Simulation summary

crystal, symmetry, system, theory, defect formation energy [eV]
SnGe3SeTe3, Cm, "neutral antisite Te on the Se sublattice (TeSe), 48-atom cell, from the pure elements", r2SCAN, 0.23